First-principles data

Within HSE06, on the structure from r2SCAN+U, of the electrons alone, at long wavelengths, Na3Li3Fe3(PO4)4 (space group #199) is found to have an index of refraction (n) of 1.595 and a birefringence Δn of 0.000. trirutile Ta2VO6 was studied in HSEsol, of the electrons alone, at long wavelengths, where its index of refraction (n) equals 2.414 and its birefringence Δn equals 0.250. Within HSE06, of the electrons alone, at long wavelengths, CsTl4Al5Ge5O20 (space group P-4) is found to have an index of refraction (n) of 1.632 and a birefringence Δn of 0.034. W3Mo3S20 (space group #6) was studied in r2SCAN, of the electrons alone, at long wavelengths, where its index of refraction (n) equals 2.855 and its birefringence Δn equals 1.268. Within PBEsol, of the electrons alone, at long wavelengths, Hf7TiO16 (space group #216) is found to have an index of refraction (n) of 2.323 and a birefringence Δn of 0.000. Within PBE0, of the electrons alone, at long wavelengths, Cs2Rb3KTa2O8 (space group R3) is found to have an index of refraction (n) of 1.568 and a birefringence Δn of 0.020. Within HSE06, on the structure from r2SCAN+U, of the electrons alone, at long wavelengths, FeTaO4 (space group #14) is found to have an index of refraction (n) of 2.306 and a birefringence Δn of 0.134. Within PBEsol+U, of the electrons alone, at long wavelengths, Mg4FeO5 (space group #11) is found to have an index of refraction (n) of 1.877 and a birefringence Δn of 0.086. Within HSE06, of the electrons alone, at long wavelengths, langbeinite (K2Mg2(SO4)3) is found to have an index of refraction (n) of 1.515 and a birefringence Δn of 0.000. Experiment gives it a refractive index of 1.5347 (langbeinite, at 589 nm). Ca10Cr4O17(PO4)2 (space group P1) was studied in PBEsol+U, of the electrons alone, at long wavelengths, where its index of refraction (n) equals 1.978 and its birefringence Δn equals 0.051. Within HSE06, of the electrons alone, at long wavelengths, Cs2Sn5Si3B16N16F24 (space group #1) is found to have an index of refraction (n) of 1.557 and a birefringence Δn of 0.230. Within PBEsol, of the electrons alone, at long wavelengths, Hf3SnO8 (space group #215) is found to have an index of refraction (n) of 2.281 and a birefringence Δn of 0.000. Within HSE06, on the structure from r2SCAN, of the electrons alone, at long wavelengths, K3Bi3Ti4V2O18 (space group #3) is found to have an index of refraction (n) of 2.141 and a birefringence Δn of 0.064. Gd2O3 (space group #12) was studied in HSE06, on the structure from r2SCAN, of the electrons alone, at long wavelengths, where its index of refraction (n) equals 2.018 and its birefringence Δn equals 0.053. As measured, Gd2O3 (C, Ia-3) has a refractive index of 1.977 (at 589 nm). Cu2SnSiSe4 (space group #152) was studied in r2SCANh, of the electrons alone, at long wavelengths, where its index of refraction (n) equals 2.891 and its birefringence Δn equals 0.159. Within r2SCAN0, of the electrons alone, at long wavelengths, RbYHf2O6 (space group #10) is found to have an index of refraction (n) of 1.693 and a birefringence Δn of 0.129. Ac2CuSbSe5 (space group #62) was studied in r2SCAN, of the electrons alone, at long wavelengths, where its index of refraction (n) equals 3.349 and its birefringence Δn equals 0.239. KUS3 (space group #62) was studied in PBEsol+U, on the structure from r2SCAN, of the electrons alone, at long wavelengths, where its index of refraction (n) equals 2.961 and its birefringence Δn equals 0.032. Bi2Ti3O9 (space group #9) was studied in r2SCANh, of the electrons alone, at long wavelengths, where its index of refraction (n) equals 2.413 and its birefringence Δn equals 0.115. Within HSE06, on the structure from r2SCAN+U, of the electrons alone, at long wavelengths, Na5Mn2GaF12 (space group #2) is found to have an index of refraction (n) of 1.414 and a birefringence Δn of 0.007. Within HSE06, on the structure from r2SCAN+U, of the electrons alone, at long wavelengths, Na2MgMnF6 (space group #14) is found to have an index of refraction (n) of 1.406 and a birefringence Δn of 0.002. BaIn2O4 (space group #33) was studied in r2SCANh, of the electrons alone, at long wavelengths, where its index of refraction (n) equals 1.881 and its birefringence Δn equals 0.050. Within r2SCAN, of the electrons alone, at long wavelengths, Ba3Be4Si4B4O21 (space group #4) is found to have an index of refraction (n) of 1.729 and a birefringence Δn of 0.009. Lu8Zr5O22 (space group #38) was studied in r2SCAN0, of the electrons alone, at long wavelengths, where its index of refraction (n) equals 1.795 and its birefringence Δn equals 0.057. Within HSE06, on the structure from r2SCAN, of the electrons alone, at long wavelengths, Mn2TiO6 (space group C2/m) is found to have an index of refraction (n) of 2.578 and a birefringence Δn of 0.566. Na6Cu3Ti2GeO12 (space group #12) was studied in HSE06, on the structure from r2SCAN, of the electrons alone, at long wavelengths, where its index of refraction (n) equals 1.965 and its birefringence Δn equals 0.400.